Simulation summary

| Compound | Space group | System | Theory | Remark | Result | observed |
|---|---|---|---|---|---|---|
| MnFePtNi | Pmmm | at 1.5 GPa | PBEsol | - | computed band gap E_g 0.0 eV | - |
| Co3U2Si | #194 | ε_biax = +3.6% in the (0001) plane, all other strains zero | PBEsol | - | electronic density of states near the Fermi level (within about 0.4 eV) 1.686 states/eV per atom; DOS spin polarization near E_F 14.47 %; maximum spin magnetic moment on a single atom 0.539 Bohr magnetons; strain energy 45.08 meV per atom; ⟨σ_∥⟩ (tension positive) 13.46 GPa | - |
| LaScH2I4 | C2/m | - | r2SCAN+D3(BJ) | doubtful | electron effective mass 1.86 mₑ | - |
| C12H16CdN2Se8 | #12 | - | r2SCAN+D3(BJ) | - | computed smallest valence-to-conduction band gap at the same k-point 1.062 eV | - |
| Al2CuTi | #123 | in the TiPtAl2 lattice | PBEsol | - | bulk elastic modulus 102 GPa | - |
| NbB2 (niobium diboride) | #191 | in the CrB2 lattice | PBEsol | - | lowest zone-centre optic mode frequency (negative when imaginary) 610.2 cm^-1 | - |
| Ga4In3Sb4As3 | #160 | - | SevenNet-l3i5 (machine-learned potential) | - | enthalpy of formation -0.2 eV/atom | - |
| Sn2CuAg2 | #139 | - | HISS | - | volume 20 Å^3/atom | - |
| In2Al4N5As | P3m1 | - | vdW-DF3-opt2 | - | volume 14 Å^3/atom | - |
| hcp argon | - | - | MS1 | doubtful | hole effective mass (harmonic mean over directions) 4.007 mₑ | - |
| PbHfS3 | Pm-3m | - | HSE06 | - | cell parameter a 4.929 angstrom; mass per unit volume 6.682 g/cm3; average nearest-neighbor distance 2.669 angstrom; shortest Pb nearest-neighbor distance 3.485 angstrom | PbHfS3 (orthorhombic, Pnma): density = 6.84 g/cm³ (X-ray density) |
| In4Te2SeS | #160 | (0001) plane strained biaxially by +0.75% | r2SCAN+D4 | - | volume 32 Å^3/atom | - |
| Pb5GeO8 | #2 | (001) plane strained biaxially by +2% | LAK | doubtful | hole effective mass (harmonic mean over directions) 1.995 mₑ | - |
| Ru2CuAl6 | C2/c | -1% uniaxial strain along [010] | r2SCAN+D3(BJ) | - | electronic density of states near the Fermi level (within about 0.4 eV) 0.442 states/eV per atom; strain energy 0.421 meV per atom; uniaxial stress (tension positive) -0.655 GPa | - |
| GaNaTe2 | #115 | in the AgGaTe2 lattice | WC | - | median energy of optical excitations 4.131 eV | - |
| Nb2Li2SeTe3 | #156 | under 4 GPa | WC | - | computed smallest valence-to-conduction band gap at the same k-point 0.970 eV | - |
| Sn2Pt4MgSr | #166 | +1.5% [0001] uniaxial strain | PBEsol | - | volume 20 Å^3/atom | - |
| Al5Ni3 | #12 | (001) plane strained biaxially by +3% | PET-OMat-S (machine-learned potential) | - | volume 14 Å^3/atom | - |
| Ni4CoMn2 | #44 | - | HSE12s | - | net spin moment 1.9 μB per atom | - |
| LiNb3O8 (lithium triniobate) | #14 | - | r2SCAN | - | enthalpy of formation -2.9 eV/atom | - |
| BiNiIrSrSb | #129 | - | LDA | doubtful: it includes the strain energy of another functional's geometry | enthalpy of formation -0.4 eV/atom | - |
| In2Ni3 | #164 | - | PBEsol | - | lowest zone-centre optic mode frequency (negative when imaginary) 107.7 cm^-1 | - |
| C10H8BrAs3O2 | #11 | - | LDA | doubtful: it includes the strain energy of another functional's geometry | enthalpy of formation 0.1 eV/atom | - |
| Pt2Ag6Mn | #71 | AFM, alternating (110) planes | r2SCAN | - | net spin moment 0.0 μB per atom | - |
| B2 PdMn | - | (111) plane strained biaxially by -1% | MS1 | not the ground state; doubtful | ⟨v_F⟩ 5.456 10⁵ m/s | - |
| GaAs5 | #9 | under 2 GPa | LDA+SOC | - | electronic density of states near the Fermi level (within about 0.4 eV) 0.324 states/eV per atom | - |
| HgTe (mercury(II) telluride) | #154 | - | rev-vdW-DF2 | doubtful | electron effective mass 0.76 mₑ | HgTe (zincblende): electron mass = 0.03 m_e (density-of-states) |
| Sn5SSe3Te | #160 | under 2 GPa | PBEsol | - | cell parameter a 4.184 angstrom; lattice parameter c 50.95 angstrom; mass per unit volume 6.386 g/cm3; average nearest-neighbor distance 2.930 angstrom; minimum first-shell distance around Se 2.939 angstrom; longest Se–X distance (X = first-shell neighbor) 2.949 angstrom | - |
| Sc4AgZn2Al | C2 | - | PET-MAD-S 1.6 (machine-learned potential) | - | bulk elastic modulus 74 GPa | - |
| CoInI3 | #12 | in the InMnI3 lattice | rev-vdW-DF2 | - | net spin moment 0.6 μB per atom | - |
| Ti2HfTe6 | #162 | (0001) plane strained biaxially by +1.2% | HSE06+D3(BJ) | doubtful: the average over energy may be far from the value at the Fermi level itself, and can even change the other way | electronic density of states near the Fermi level (within about 0.2 eV) 0.227 states/eV per atom | - |
| AlCdRh4Sc2 | #123 | - | rev-vdW-DF2 | - | enthalpy of formation -0.9 eV/atom | - |